Sc2GaN3 [P-3m1, trigonal], -1.6% strain applied along the [11-20] axis
functional: PBEsol
energy relative to the unstrained cell: 2.966 meV/atom
uniaxial stress, positive in tension: -5.557 GPa

Al2NP [R3m, rhombohedral], (0001) plane strained biaxially by -1.5%
functional: LDA
energy relative to the unstrained cell: 4.732 meV/atom
mean in-plane stress, positive in tension: -3.582 GPa

BAl5N5P [P3m1, trigonal], +2.4% strain applied along the [0001] axis
functional: PET-OMat-S (machine-learned potential)
energy relative to the unstrained cell: 6.573 meV/atom
uniaxial stress, positive in tension: 8.064 GPa

chalcopyrite CuGaSe2, (001) plane strained biaxially by +1.5%
functional: PET-OMat-S (machine-learned potential)
energy relative to the unstrained cell: 2.311 meV/atom
mean in-plane stress, positive in tension: 1.090 GPa

LaYSc2O6 [I-42m, tetragonal], (110) plane strained biaxially by +1%
functional: MACE-MPA-0 (machine-learned potential)
energy relative to the unstrained cell: 2.773 meV/atom
mean in-plane stress, positive in tension: 3.354 GPa

ZrNbO4 [P-4m2, tetragonal], (001) plane strained biaxially by -0.75%
functional: PET-MAD-S 1.6 (machine-learned potential)
energy relative to the unstrained cell: 2.182 meV/atom
mean in-plane stress, positive in tension: -4.320 GPa

As, nanosheet, in-plane ε_xx = ε_yy = +2%
functional: LDA
remark: doubtful
energy relative to the unstrained cell: 8.279 meV/atom

monoclinic HfO2 [P21/c, monoclinic], (100) plane strained biaxially by -1%
functional: PBEsol
energy relative to the unstrained cell: 2.831 meV/atom
mean in-plane stress, positive in tension: -4.056 GPa

Ti5VO10 [Amm2, orthorhombic], +3% biaxial strain in (001), no Poisson relaxation
functional: CHGNet 0.3.0 (machine-learned potential)
energy relative to the unstrained cell: 17.50 meV/atom
mean in-plane stress, positive in tension: 7.529 GPa

InGaZnO4 [R3m, rhombohedral], +0.8% strain applied along the [11-20] axis
functional: PET-MAD-S 1.6+D3(BJ) (machine-learned potential)
energy relative to the unstrained cell: 0.343 meV/atom
uniaxial stress, positive in tension: 1.241 GPa

AlGa3O6 [R3, rhombohedral], +3% biaxial strain in (0001), no Poisson relaxation
functional: GFN1-xTB (tight binding)
energy relative to the unstrained cell: 19.29 meV/atom
mean in-plane stress, positive in tension: 9.331 GPa

6H-BaTiO3, -1% strain applied along the [1-100] axis
functional: PBE
energy relative to the unstrained cell: 0.938 meV/atom
uniaxial stress, positive in tension: -2.183 GPa

Sr2HfSnO6 [P4/m, tetragonal], (001) plane strained biaxially by +2%
functional: PBEsol
energy relative to the unstrained cell: 9.352 meV/atom
mean in-plane stress, positive in tension: 5.633 GPa

Sn4S5Se3 [Cm, monoclinic], -0.8% strain applied along the [100] axis
functional: PBEsol
energy relative to the unstrained cell: 0.336 meV/atom
uniaxial stress, positive in tension: -0.511 GPa

SnGe5 [C2/m, monoclinic], (001) plane strained biaxially by +0.5%
functional: LDA
energy relative to the unstrained cell: 0.505 meV/atom
mean in-plane stress, positive in tension: 0.669 GPa

Ge9Si5 [R3m], +1.6% biaxial strain in the (0001) plane
functional: MACE-MPA-0 (machine-learned potential)
energy relative to the unstrained cell: 5.667 meV/atom
mean in-plane stress, positive in tension: 2.474 GPa

Pb2TeS [R-3m, rhombohedral], +2% strain applied along the [11-20] axis
functional: PBEsol
energy relative to the unstrained cell: 1.872 meV/atom
uniaxial stress, positive in tension: 1.068 GPa

WRuIr2O8 [Cmmm, orthorhombic], +1% biaxial strain in (010), no Poisson relaxation
functional: PBE
remark: doubtful
energy relative to the unstrained cell: 4.335 meV/atom

Ta2O5 [Pmm2], +1% uniaxial strain along [001], other dimensions held
functional: PET-OMat-S (machine-learned potential)
energy relative to the unstrained cell: 1.506 meV/atom
uniaxial stress, positive in tension: 3.744 GPa

In4S3Se3 [R32, rhombohedral], (10-10) plane strained biaxially by -2.4%
functional: PBE
energy relative to the unstrained cell: 7.304 meV/atom
mean in-plane stress, positive in tension: -1.942 GPa

SrTiO3 [Imma, orthorhombic], -0.5% strain applied along the [100] axis
functional: PBEsol
energy relative to the unstrained cell: 0.324 meV/atom
uniaxial stress, positive in tension: -1.397 GPa

Zn4ZrSb2As2 [P4/mmm, tetragonal], (001) plane strained biaxially by -1.5%
functional: PBE
remark: doubtful
energy relative to the unstrained cell: 3.784 meV/atom

MgZnO2 [P3m1, trigonal], (0001) plane strained biaxially by +3.6%
functional: MACE-MPA-0+D3(BJ) (machine-learned potential)
energy relative to the unstrained cell: 17.32 meV/atom
mean in-plane stress, positive in tension: 5.966 GPa

InGa4AlAs6 [P3m1, trigonal], uniaxially strained by -1.5% along [0001], zero transverse strain
functional: PBEsol
energy relative to the unstrained cell: 2.556 meV/atom
uniaxial stress, positive in tension: -2.259 GPa